Formula & System & Theory & Remark & Result \\
\hline
Si(111) terminated with one H per outermost Si atom & etch step (*Si)SiI3 + I(g) → *Si• + SiI4(g) (I• breaking the last Si-Si back bond; once the site has reacted with 2 HI), 1.15 nm² cell & r2SCAN+rVV10 & its electronic state is in doubt; other bonds change too; without the halogen atom's spin-orbit coupling & ΔZPE of the transition state relative to the separated reactants -0.01 eV \\
amorphous phase of Si₄O₅N₂ & reaction Si-N + HCl → Si-Cl + H-N of one molecule with one Si-N bond, at one 1.73 Å bond picked as typical, with the attacked Si bonded to 2 O and 2 N, and the leaving N to 3 Si at angles of 107° and 129° to the bond & r2SCAN+rVV10 & a learned potential made the glass; the attacked bond doesn't fully break & ZPE of the transition state minus that of the free gas and the empty glass 0.04 eV; ΔZPE of reaction (vs. free molecule + bare glass) 0.17 eV \\
amorphous phase of Na₂Si₂O₅ & reaction Na-O + H2 → Na-H + H-O of one molecule with one Na-O bond, at one 2.24 Å bond picked as typical, with the attacked Na bonded to 5 O, and the leaving O to 1 Si and 3 Na at angles of 86°, 116° and 120° to the bond & r2SCAN+rVV10 & a learned potential made the glass; other bonds change too; rough, as the saddle's unstable mode wasn't resolved; the attacked bond doesn't fully break; includes a lasting rearrangement of the glass & ZPE of the transition state minus that of the free gas and the empty glass 0.09 eV \\
amorphous phase of Nb₂O₅ & reaction Nb-O + H2 → Nb-H + H-O of one molecule with one Nb-O bond, at one 3.99 Å bond picked for a low transition state, with the attacked Nb bonded to 6 O, and the leaving O to 2 Nb at angles of 55° and 167° to the bond & r2SCAN+rVV10 & a learned potential made the glass; other bonds change too; reducing the cations instead may be far more favourable; the attacked bond doesn't fully break; counted from a lower form of the glass & ZPE of the transition state minus that of the free gas and the empty glass 0.09 eV; ΔZPE of reaction (vs. free molecule + bare glass) 0.21 eV \\